Calculated properties

Q: What does TPSS give for trigonal PbKCsF₆ (P3m1)?
A: The mean electron mass is 1.03 electron masses.

Task: estimate the r2SCAN meta-GGA result for rhombohedral PbB₂ZrO₆ (R3̄) (remark: doubtful).
Answer: mean electron mass 1.16 electron masses

Q: What does r2SCAN+rVV10 give for triclinic Sn₃Pb₃Se₂S₄ (P1) (remark: doubtful)?
A: The mean electron mass is 0.25 electron masses.

Q: What does DFT-LDA give for rhombohedral HfIn₂MgO₆ (R3)?
A: The mean electron mass is 0.32 electron masses.